compound & space group & case & functional & remark & (+1/0) transition level above the valence band maximum under +2% biaxial (001) in-plane strain, for the lowest-energy orientation [eV] \\
\hline
zinc-blende GaP & F-43m & Si on Ga's site next to Si on Ga's site, in its lowest form at each charge & HSE & a charge isn't stable at this strain; not checked against measurements & 1.987 \\